DFT results

Crystal & Symmetry & System & Theory & Remark & Result \\
\hline
Au4GaSnSb2 & I4/mmm & (100) surface, 5.6 Å film & r²SCAN & - & average nearest-neighbor distance ⟨d$_{NN}$⟩ 2.708 Å; film thickness (nucleus to nucleus) 2.997 Å; minimum nearest-neighbour distance 2.634 Å \\
Ti$_2$HfTe$_6$ & P-31m & sheet, number of layers: 1 & r2SCAN+D3(BJ) & - & average nearest-neighbor distance ⟨d$_{NN}$⟩ 2.794 Å; thickness t measured between outermost atomic centres 3.435 Å; lattice parameter along the a axis 6.668 Å \\
Cu$_2$CaBaSi$_2$(11-20) slab & P-3m1 & thickness t = 6.1 Å & r²SCAN & - & average nearest-neighbor distance ⟨d$_{NN}$⟩ 2.569 Å; film thickness (nucleus to nucleus) 4.520 Å; minimum nearest-neighbour distance 2.247 Å \\
Mo$_2$Ta$_5$(0001) slab & R-3m & thickness t = 19.5 Å & r²SCAN & - & average nearest-neighbor distance ⟨d$_{NN}$⟩ 2.703 Å; film thickness (nucleus to nucleus) 18.20 Å; minimum nearest-neighbour distance 2.611 Å \\
Hf2TiSiC4 & P3m1 & (11-20) surface, 6.8 Å film & HSE06 & - & average nearest-neighbor distance ⟨d$_{NN}$⟩ 1.968 Å; film thickness (nucleus to nucleus) 5.357 Å; minimum nearest-neighbour distance 1.816 Å \\
NaO$_2$Br(010) slab & P2$_1$/c & thickness t = 5.7 Å & HSE06 & - & average nearest-neighbor distance ⟨d$_{NN}$⟩ 1.873 Å; film thickness (nucleus to nucleus) 3.884 Å; minimum nearest-neighbour distance 1.721 Å \\
TlThTe$_2$Br(110) slab & P2$_1$/m & thickness t = 8.0 Å & r²SCAN & - & average nearest-neighbor distance ⟨d$_{NN}$⟩ 2.925 Å; film thickness (nucleus to nucleus) 7.479 Å; minimum nearest-neighbour distance 2.751 Å \\
RuRh2Pt6 & C2/m & (100) surface, 8.2 Å film & r²SCAN & - & average nearest-neighbor distance ⟨d$_{NN}$⟩ 2.639 Å; film thickness (nucleus to nucleus) 6.685 Å; minimum nearest-neighbour distance 2.571 Å \\
Rh$_2$CsAs$_2$(101) slab & I4/mmm & thickness t = 3.8 Å & r²SCAN & - & average nearest-neighbor distance ⟨d$_{NN}$⟩ 2.652 Å; film thickness (nucleus to nucleus) 2.865 Å; minimum nearest-neighbour distance 2.326 Å \\
Zr$_2$HfCa$_3$N$_6$(100) slab & C2/m & thickness t = 21.1 Å & HSE06 & - & average nearest-neighbor distance ⟨d$_{NN}$⟩ 2.264 Å; film thickness (nucleus to nucleus) 19.08 Å; minimum nearest-neighbour distance 2.089 Å \\
Zr$_3$S(110) slab & I-4 & thickness t = 15.2 Å & r²SCAN & - & average nearest-neighbor distance ⟨d$_{NN}$⟩ 2.681 Å; film thickness (nucleus to nucleus) 13.52 Å; minimum nearest-neighbour distance 2.606 Å \\
CuAuSi(110) slab & F-43m & thickness t = 10.1 Å & r²SCAN & - & average nearest-neighbor distance ⟨d$_{NN}$⟩ 2.432 Å; film thickness (nucleus to nucleus) 8.234 Å; minimum nearest-neighbour distance 2.366 Å \\
Sn$_2$Ir$_2$Ba(101) slab & I4/mmm & thickness t = 4.2 Å & r²SCAN & - & average nearest-neighbor distance ⟨d$_{NN}$⟩ 2.739 Å; film thickness (nucleus to nucleus) 4.047 Å; minimum nearest-neighbour distance 2.565 Å \\
V2CuGa & P21/m & (010) surface, 9.4 Å film & r²SCAN & - & average nearest-neighbor distance ⟨d$_{NN}$⟩ 2.481 Å; film thickness (nucleus to nucleus) 7.949 Å; minimum nearest-neighbour distance 2.425 Å \\
BaMn3As3 & P63/m & (10-10) surface, 15.0 Å film & PBEsol & doubtful & average nearest-neighbor distance ⟨d$_{NN}$⟩ 2.515 Å; film thickness (nucleus to nucleus) 12.79 Å; minimum nearest-neighbour distance 2.383 Å \\
CrHf$_2$Si$_2$(100) slab & P4/mbm & thickness t = 16.0 Å & PBEsol & - & average nearest-neighbor distance ⟨d$_{NN}$⟩ 2.513 Å; film thickness (nucleus to nucleus) 14.88 Å; minimum nearest-neighbour distance 2.399 Å \\
Zn$_3$Tb(001) slab & Pnma & thickness t = 4.9 Å & PBEsol & - & average nearest-neighbor distance ⟨d$_{NN}$⟩ 2.672 Å; film thickness (nucleus to nucleus) 3.355 Å; minimum nearest-neighbour distance 2.561 Å \\
Rb2AuCuTe2 & C2/m & (010) surface, 8.1 Å film & HSE06 & - & average nearest-neighbor distance ⟨d$_{NN}$⟩ 2.803 Å; film thickness (nucleus to nucleus) 5.807 Å; minimum nearest-neighbour distance 2.461 Å \\
BaPtZn & P63/mmc & (11-20) surface, 8.8 Å film & r²SCAN & - & average nearest-neighbor distance ⟨d$_{NN}$⟩ 2.756 Å; film thickness (nucleus to nucleus) 6.743 Å; minimum nearest-neighbour distance 2.470 Å \\
AlFe$_3$Y$_2$(10-10) slab & P6$_3$/mmc & thickness t = 13.4 Å & r²SCAN & - & average nearest-neighbor distance ⟨d$_{NN}$⟩ 2.705 Å; film thickness (nucleus to nucleus) 12.46 Å; minimum nearest-neighbour distance 2.385 Å \\
Ni$_5$Pt$_4$(100) slab & I4/mmm & thickness t = 15.6 Å & r²SCAN & - & average nearest-neighbor distance ⟨d$_{NN}$⟩ 2.491 Å; film thickness (nucleus to nucleus) 14.40 Å; minimum nearest-neighbour distance 2.376 Å \\
SrCaSn6 & R-3m & (10-11) surface, 11.5 Å film & r²SCAN & - & average nearest-neighbor distance ⟨d$_{NN}$⟩ 3.150 Å; film thickness (nucleus to nucleus) 9.883 Å; minimum nearest-neighbour distance 3.028 Å \\
BiSnAu$_2$(100) slab & Pmmn & thickness t = 8.8 Å & r²SCAN & - & average nearest-neighbor distance ⟨d$_{NN}$⟩ 2.815 Å; film thickness (nucleus to nucleus) 6.600 Å; minimum nearest-neighbour distance 2.759 Å \\
InRuSc$_2$(110) slab & P4/mmm & thickness t = 9.2 Å & r²SCAN & - & average nearest-neighbor distance ⟨d$_{NN}$⟩ 2.797 Å; film thickness (nucleus to nucleus) 7.123 Å; minimum nearest-neighbour distance 2.620 Å \\